Al2 Pt1 Si1 Sr1 [I4mm, No. 107] was studied in PBEsol, where its electronic DOS in a window of about ±0.2 eV centered on the Fermi energy equals 0.382 states/eV per atom, its Hill shear modulus equals 49.68 GPa, its Hill-averaged Young's modulus equals 126.5 GPa, its elastic constant C11 equals 144.6 GPa, its elastic constant C12 equals 52.25 GPa and its elastic constant C13 equals 71.41 GPa.
Within mBEEF, Al1 In1 Pt2 [Cmcm, No. 63] (in the unit cell of MgPt₂In) is found to have an electronic DOS in a window of about ±0.2 eV centered on the Fermi energy of 0.367 states/eV per atom.
Within optB88-vdW, Mo2 Nb1 [Fd3̄m, No. 227] is found to have an electronic DOS in a window of about ±0.2 eV centered on the Fermi energy of 1.286 states/eV per atom.
Pd1 V1 [P4/mmm, No. 123] was studied in HISS+SOC, where its electronic DOS in a window of about ±0.2 eV centered on the Fermi energy equals 0.591 states/eV per atom, its mean magnitude of the group velocity on the Fermi surface equals 5.769 10⁵ m/s, its Hill shear modulus equals 81.64 GPa, its Hill-averaged Young's modulus equals 215.2 GPa, its elastic constant C11 equals 419.7 GPa and its elastic constant C12 equals 41.36 GPa.
Ca2In [I4/mmm] was studied in AM05, where its electronic DOS in a window of about ±0.2 eV centered on the Fermi energy equals 0.686 states/eV per atom and its mean magnitude of the group velocity on the Fermi surface equals 5.574 10⁵ m/s.
Within LDA, N1 Nb2 Ti1 [P4/nmm, No. 129] (in the unit cell of HfNb₂N) is found to have an electronic DOS in a window of about ±0.2 eV centered on the Fermi energy of 0.739 states/eV per atom.
Within HSEsol, TaBS [R-3m] (on the lattice of TaBSe) is found to have an electronic DOS in a window of about ±0.2 eV centered on the Fermi energy of 0.128 states/eV per atom.
Within r²SCAN, Ag2 Ga2 Hf1 Ir2 Ti1 [P4̄m2, No. 115] is found to have an electronic DOS in a window of about ±0.2 eV centered on the Fermi energy of 0.638 states/eV per atom.